Al$_2$GaN$_4$Sc (space group #8), uniaxial [010] strain of -1.5%; DFT-PBEsol; calculated minimum vertical band gap: 3.339 eV
In2GaAlN4 (space group No. 156), P3m1 ordering, 20% unlike pairs; DFT-PBEsol; cell parameter a: 3.334 angstrom; unit-cell edge length c: 10.93 angstrom; mass per unit volume: 6.034 g/cm3; average nearest-neighbour interatomic distance: 1.993 angstrom
Co3PtSi4 (space group R3); MACE-MPA-0 (machine-learned potential) (remark: without LO-TO splitting); highest optical phonon frequency at Γ: 377 1/cm
Au$_4$P$_{10}$Pb (space group #160); PET-MAD-S 1.6 (machine-learned potential); B$_0$: 78 GPa
boron nitride (BN) (space group #187), relaxed from P-6m2; DFT (LDA) (remark: doubtful: it includes the strain energy of another functional's geometry); formation energy from the elements: -1.55 eV atom⁻¹; vs measured: BN (hexagonal (graphite-like), P63/mmc): formation enthalpy -254 kJ/mol
inverse spinel magnesium gallate (space group #74), uniaxial [010] strain of -0.8%; DFT-PBEsol; calculated minimum vertical band gap: 2.670 eV
GeO$_8$Zr$_3$ (space group #47); DFT (LDA) (remark: doubtful: it includes the strain energy of another functional's geometry); formation energy from the elements: -3.21 eV atom⁻¹
TiZr2NbSi4 (space group Pmmm); PET-MAD-S 1.6 (machine-learned potential); min. optical phonon freq. at Γ (imag. as negative): -115.7 1/cm
CsGeI$_6$Rb (space group #216); DFT-PBEsol; formation energy from the elements: -1.00 eV atom⁻¹
CLi$_4$O$_6$Ti (space group #5), (001) in-plane biaxial strain of -3%; DFT-PBEsol; V/N: 9.7 Å3/atom
N$_5$NbV$_4$ (space group #166); GFN1-xTB (tight binding) (remark: without LO-TO splitting); highest optical phonon frequency at Γ: 462 1/cm
Pt$_3$Sn$_2$Zn$_3$ (space group #25), uniaxially strained by -2.4% along [100], zero transverse strain; DFT-PBEsol; average nearest-neighbour interatomic distance: 2.617 angstrom; shortest bond length from Sn to its first coordination sphere: 2.757 angstrom; maximum distance from Sn to its first-shell neighbors: 3.343 angstrom
AsInV (space group #5); DFT-PBEsol; density of states within about 0.2 eV of the Fermi energy: 0.614 states/eV per atom
Co$_2$MnNi$_4$Pd (space group #25); AM05; magnetic moment: 0.96 μB per atom
beta-GaSe (space group P63/mmc); HSEsol; calculated E$_g$: 1.64 eV; vs measured: band gap 2.04 eV (hexagonal)
LaNaO$_6$Zr$_2$ (space group #65); DFT-PBE; B$_0$: 145 GPa
Hf$_2$N$_8$Si$_3$Zr (space group #1); HSE06@PBE; calculated minimum vertical band gap: 4.002 eV
Cd2HgS3 (space group I-4m2); revPBE (remark: without LO-TO splitting); highest optical phonon frequency at Γ: 259 1/cm
Hg$_2$Se$_3$TeZn$_2$ (space group #6), uniaxial [100] strain of +1.2%; Stillinger-Weber (force field); V/N: 26.7 Å3/atom
Cd6S3SeTe2 (space group P3m1); Stillinger-Weber (force field); G$_{VRH}$: 28.43 GPa; modulus of elasticity (Hill average): 72.00 GPa; c$_{11}$: 87.61 GPa; c$_{12}$: 32.24 GPa; c$_{13}$: 30.67 GPa; c$_{33}$: 99.92 GPa
B$_2$HfV (space group #31), in the unit cell of HfTiB$_2$; DFT-r2SCAN; density of states within about 0.2 eV of the Fermi energy: 0.415 states/eV per atom
O$_6$Pb$_2$SnTi (space group #99); DFT-PBEsol (remark: without LO-TO splitting); highest optical phonon frequency at Γ: 749 1/cm
MoRe$_3$Te$_8$ (space group #187); optB88-vdW; V/N: 27.7 Å3/atom
Ba$_2$Hf$_3$O$_9$Sr (space group #164); MACE-MPA-0 (machine-learned potential) (remark: without LO-TO splitting); highest optical phonon frequency at Γ: 770 1/cm
tin selenide (SnSe) (space group #194); DFT-r2SCAN; density of states within about 0.2 eV of the Fermi energy: 0.174 states/eV per atom; average band velocity magnitude at E$_F$: 6.396 10⁵ m/s
fluorite-type silica (space group #225); DFT-PBEsol; relative energy vs. the P43212 polymorph: 1084 meV atom⁻¹
HfO$_8$Ti$_3$ (space group #8); DFT-PBE; hole effective mass m$_h$* harmonically averaged over directions: 1.376 m_e
B2 AlRh (space group Pm-3m), on the lattice of FeRh; MACE-MPA-0 (machine-learned potential); G$_{VRH}$: 96.62 GPa; modulus of elasticity (Hill average): 247.0 GPa; c$_{11}$: 291.2 GPa; c$_{12}$: 132.9 GPa; c$_{44}$: 110.4 GPa; VRH Poisson's ratio: 0.278
As$_2$Ga$_4$PSb (space group #38); DFT-PBEsol; V/N: 23.5 Å3/atom
O$_6$PtSr$_4$ (space group #167), uniaxial [1-100] strain of +1%; DFT-PBEsol; ⟨ε$_⊥$⟩: -0.279 %
Au$_2$InPd (space group #123), (001) in-plane biaxial strain of -2%; PW91; density of states within about 0.2 eV of the Fermi energy: 0.412 states/eV per atom; average band velocity magnitude at E$_F$: 7.289 10⁵ m/s
MnO$_4$Si (space group #65), (001) in-plane biaxial strain of +1%; DFT-PBE; V/N: 8.9 Å3/atom